Simulation summary

ordered In0.5Al0.5P [I-42d], temperature: 300, bands: hse06, carriers: holes, doping: 19 by phonons at Γ and the response to a field (r2SCAN+rVV10) => εs (AMSET input) 10.9, effective energy of the polar optical phonons 45 meV
NaSc2ZrO2N2 [R-3m] by r2SCAN+rVV10 => formation energy from the elements -2.66 eV per atom
FeBe2Al4 [Cmcm] by r2SCAN => ω_max(Γ) without LO-TO splitting 510 1/cm, minimum optical vibrational frequency 41 1/cm, root-mean-square vibrational frequency 321 1/cm
Pd8Ge [Cmmm], compare: mixture by PBEsol against the same mixture relaxed again => formation energy with respect to competing phases (PBEsol) 39 meV atom⁻¹
monoclinic magnesium pyroborate by HSE06 => calculated Eg (direct) 7.30 eV
Sc2InC MAX phase by PBEsol => formation energy from the elements -0.59 eV per atom
ordered Mg0.25Cd0.75Te [P-43m] by r2SCAN+rVV10 => calculated Eg (direct) 1.61 eV
CdGa6As4Se4 [P-42m] by r2SCAN+rVV10 => crystal density 5.30 g cm⁻³, E_hull (compound itself excluded from the hull) 14 meV atom⁻¹, cohesive energy per atom 3.40 eV per atom
NaFeS2 [I-42d], (102) face by r2SCAN => γ_surf 0.54 J/m2
Tl2PtSe2 [Pbam], (100) face by r2SCAN+rVV10 => γ_surf 0.35 J/m2
SnSb2 [P-3m1], (01-12) face by r2SCAN+rVV10 => electron work function 4.50 eV
Li2PdSn [F-43m] by r2SCAN+rVV10 => volume per atom 15.7 Å³ per atom